LC-ωPBE-D3(BJ)/SMD//B3LYP-D4 predicts that the breaking of the Y-O bond by H3PO4(aq) in yttrium silicate modeled as the cluster Y(OH)2(H2O)-OSi(OH)3 (3 additional explicit water molecules, 1 M etchant, pathway in which the metal first binds the incoming group) (remark: this method missed its lab check; includes the metal's uptake of water; the metal may hold too few waters; forms with a further bridge, which can be much lower, were left out) has a Gibbs free energy of the product complex relative to the separated reactants at 25 °C of -124.8 kJ/mol. r2SCAN on HSE06 geometries gives the F_i–S_O center in m-hafnium oxide (charge 0, spin 1/2, on the O site with 3 Hf at a mean 2.08 Å, about C1 symmetry, nucleus: Hf with 7 O at 2.10 to 2.25 Å and 1 S at 2.55 Å, 2.55 Å from the atom with the most spin) (remark: this charge is never the stable one; the isotropic part lacks core polarization) an A_iso(¹⁷⁷Hf) of -11.2 MHz and a dipolar ¹⁷⁷Hf hyperfine coupling constant T (A∥ = a_iso + 2T) of 0.57 MHz. r2SCAN+rVV10 on rev-vdW-DF2 geometries predicts that an ordered monolayer of the amine C12H27N (R-NH2 → RNH2*, R = dodecyl) on pristine RuO2(110) (packing density 2.55 molecules/nm², 1 per supercell) (remark: not checked against measurements; r2SCAN+rVV10's magnetism here may be an artefact; without spin, though the layer may be magnetic) has a monolayer formation energy per molecule from the uncoated substrate and the vapor (negative values favorable) of -3.16 eV. r2SCAN+rVV10//rev-vdW-DF2 predicts that SiF adsorbed on Si-terminated tetragonal WSi2(112) precovered with 16.9 Si per nm² (1.24 nm² cell) (remark: the same calculation in rev-vdW-DF2 missed its lab check on clean surfaces; the surface itself rearranges; the layer rearranges into a lower form than its reference) has a formation energy relative to HF(g), SiH4(g) and H2(g) of -2.10 eV and an E_ads − E_ads(clean surface), positive if weaker of -0.71 eV. r²SCAN predicts that complex of one oxygen vacancy and 2 hydrogen atoms near the a-HfO2/a-SiO2 interface (5.5 Å into the a-SiO2 from interface 1) (remark: one site in one model; the passivant doesn't stay bonded at the defect; its depth differs with its charge; not checked against measurements) has a total energy gain from adding 2 free H atoms, charge state +2 throughout of 7.15 eV and a total energy gain from adding 2 free H atoms, with the Fermi level at the top of the valence band of amorphous HfO2 of 7.15 eV. r2SCAN on HSE06 geometries predicts that As on N's site next to Zn on Ga's site in wurtzite GaN in P63mc (charge 0, spin 1/2, about Cs symmetry, nucleus: As with 3 Ga at 2.28 to 2.29 Å and 1 Zn at 2.37 Å, part of the defect and with the most spin) (remark: the isotropic part lacks core polarization; in a test radical the isotropic part was over 25% off the all-electron value) has an A_iso(⁷⁵As) of 90.6 MHz and a ⁷⁵As anisotropic hyperfine constant b (A∥ = a + 2b) of 180 MHz. ωB97X-D3(BJ) predicts that the reaction of Ti(CH3)Cl3 with SiHCl3 to form Ti(SiCl3)Cl3 and CH4 in the gas phase has an entropy of reaction at 298 K and 1 bar of -30.7 J/(mol K) and a vibrational zero-point term in ΔrH of 4.6 kJ/mol. rev-vdW-DF2 predicts that RhCl(CO)/RhSi(011) (MnP-type, b < a < c setting, Si-terminated) with 3.8 Cl/nm² preadsorbed (1.58 nm² of surface per periodic cell) has a shortest Rh–Si bond length between adsorbate and surface of 2.27 angstrom, a shortest Rh_ads–Rh_surf distance of 2.69 angstrom, a shortest Cl–Rh bond length between adsorbate and surface of 2.58 angstrom, an internal Rh-C bond length of the adsorbate of 1.88 angstrom, an internal C-O bond length of the adsorbate of 1.15 angstrom and an internal Rh-Cl bond length of the adsorbate of 2.37 angstrom. r2SCAN+rVV10//rev-vdW-DF2 gives CH2CHCHC adsorbed on Al/Cu-terminated η2-CuAl(001) (axes b < c < a) (remark: the same calculation in rev-vdW-DF2 missed its lab check) a formation energy relative to CH4(g) and H2(g) of 5.17 eV. r2SCAN on HSE06 geometries gives Fe on Ga's site next to interstitial H in beta-Ga2O3 in C2/m (charge 0, spin 2, on the Ga site with 6 O at a mean 2.00 Å, about C1 symmetry, nucleus: O with 2 Ga at 1.80 to 1.89 Å and 1 Fe at 2.06 Å, 2.06 Å from the atom with the most spin) a ¹⁷O quadrupole coupling constant of -4.23 MHz and a spin-up minus spin-down electron count in the atom's Voronoi cell of 0.055 electrons. HSE06 on r2SCAN geometries gives 4H-SiC (P63mc) with Mn on 6.25% of the Si sites (3.0×10²¹ cm⁻³) (periodic array of neutral dopants, site beside 4 C (quasi-cubic), at the undoped r2SCAN lattice, site symmetry 3m, no spin-orbit coupling) (remark: not checked against measurements; another form is close in energy, and other methods may prefer it) a theoretical mean energy of the third-lowest majority-spin Mn d level in the gap (above the valence band edge) of 2.40 eV, a theoretical bottom of the third-lowest majority-spin Mn d level in the gap (above the valence band edge) of 2.36 eV, a theoretical top of the third-lowest majority-spin Mn d level in the gap (above the valence band edge) of 2.54 eV, a filling of the third-lowest majority-spin Mn d level in the gap of 0.0 % and a share on Mn of the third-lowest majority-spin Mn d level in the gap of 39 %. HSE06 at r2SCAN's lattice predicts that the Mg_Zr–C_O center in monoclinic zirconia in P2_1/c, No. 14 (charge 0, at a 3-fold site of O, C1 symmetry, local vibrational mode: the only one, mainly a stretch of O-C) (remark: its lab check passed, but had no case like this) has a harmonic vibrational frequency of 1298 1/cm. rev-vdW-DF2 predicts that the splitting of adsorbed cod into adsorbed cyclo[CH2CH2CHCHCH2CHCHCH] and adsorbed H on Ir(100) (cod: 1,5-cyclooctadiene) (remark: not checked against measurements) has a ΔEr (each adsorbed species calculated separately) of -0.71 eV. GGA-PBEsol predicts that S diffusion along the Σ7 (321)[-111] symmetric tilt grain boundary in fcc Cu (remark: the same calculation in r2SCAN missed its lab check) has an energy of substitutional S relative to the lowest-energy S configuration there of 0.00 eV, an energy of the S_Cu–V_Cu pair relative to the most stable S state there of 0.33 eV and a S interstitial(cy) energy relative to the S ground-state configuration there of 0.49 eV. HSE06 predicts that the Si_B–O_N center in boron nitride (BN) in F-43m, No. 216 (lowest-energy configuration for each charge state) (remark: the pair may not be bound; not checked against measurements) has a P_min (q = +2, EF at VBM), lowest principal value of the elastic dipole tensor Pij (P > 0 for expansion) of 16.6 eV, a middle principal elastic dipole moment at charge +2, Fermi level at VBM (sign convention: positive expands the crystal) of 20.8 eV and a highest elastic dipole principal value for the defect with charge +2, Fermi level at the top of the valence band (expansion positive) of 20.8 eV. r2SCAN with a full core hole predicts that an O atom (neighbours Ga at 1.86 Å (which has 4 O), In at 2.25 Å (4 O), Zn at 2.25 Å (4 O), In at 2.29 Å (6 O); 2.45 Å from the defect) at an O vacancy (charge 0; the missing O was bonded to 1 In, 1 Ga and 1 Zn; nearest metals Ga at 1.5 Å, In at 1.7 Å, Zn at 2.0 Å, Ga at 3.1 Å and Zn at 3.5 Å) in amorphous phase of In-Ga-Zn-O with 2:1:1 cation stoichiometry (remark: such values missed their lab check; a learned potential made the glass) has a shift in the O K-edge absorption threshold with respect to the same atom without the defect of 0.00 eV and an E_centroid(with defect) − E_centroid(without defect) for the same atom's O K-edge absorption of -0.05 eV.